When the band of the wag of PH2 bonded to Ge (one mode per cell) at the reacting site after the step PH3(g) → PH2* + H* (at the two atoms of one dimer (bare Ge and bare Ge)) on clean Ge(001)-2×1 (2.6 nm² cell) is calculated with rev-vdW-DF2 (remark: the product may have lower forms), the band position (harmonic approximation) is 615 cm⁻¹.